Computed values

Compound & Space group & System & Functional & Remark & Result \\
\hline
LuCoH3 & Cmcm & - & HSEsol & - & calculated band gap 0.00 eV \\
In7GaSe5S3 & P3m1 & - & rVV10 & - & bulk modulus 29 GPa \\
Hf6Zn4InPb & I4/mmm & - & r2SCAN & - & volume 19.2 Å³ per atom \\
Y8GaSb3Te4 & R-3m & point defect V_Te^0 (site 2 of 2), pure-element reservoirs, 32-atom supercell & PET-MAD-S 1.6 (machine-learned potential) & - & formation energy 4.27 eV \\
MgTiZn2 & P4/mmm & point defect Ti_Zn^0, supercell of 32 atoms & HSE06 & - & density of states within about 0.4 eV of the Fermi level 0.427 states/eV per atom \\
Rh3GeBi2 (010) surface & Cmc21 & t_film = 10.1 Å & PBEsol & - & work function 4.52 eV \\
Sc2Ni12P7 & P-6 & point defect Ta_Sc (15-fold site), substitution level 1/4 & PBEsol & - & substitution energy 2.09 eV \\
LaYRuPd (110) surface & F-43m & t_film = 7.4 Å & r2SCAN & - & density of states within about 0.2 eV of the Fermi level 0.550 states/eV per atom \\
Ge11Si & C2 & point defect V_Si^0, 48-site supercell, μ_Si at the Si-rich limit & SevenNet-l3i5 (machine-learned potential) & - & formation energy 1.39 eV \\
Mg6In2Ga & P-62m & point defect C_i^0, pure-element reservoirs, 27-atom supercell & r2SCAN & doubtful & formation energy 1.93 eV \\
Ta3TiVC5 & R3m & point defect Zr_Ta (site 3 of 3), substitution level 1/12 & TM & doubtful: the cells may differ in a second way, such as a distortion that only some of them made, so their differences needn't come from the stated change & density of states within about 0.4 eV of the Fermi level 0.327 states/eV per atom \\
Al6P3As2Sb & Cm & Hg substituting for Al (site 4 of 6), 1 in 36 & DD-r²SCANH & - & calculated widest gap near the Fermi level 1.137 eV; largest spin moment on one atom 0.212 μB \\
Tc2P3 & - & (100) film, about 10 Å thick, with antimony in place of the outermost phosphorus & SCAN+rVV10 & - & density of states within about 0.2 eV of the Fermi level 0.489 states/eV per atom \\
Ti2Sn2S5Se3 & Cm & - & PBEsol & - & density of states within about 0.4 eV of the Fermi level 0.260 states/eV per atom \\
Pd2AgSn & P4/mmm & - & SCAN+rVV10 & - & density of states within about 0.4 eV of the Fermi level 0.442 states/eV per atom \\
Ca2ScSbO6 & Fm-3m & - & revTPSS & - & electron effective mass 0.37 electron masses \\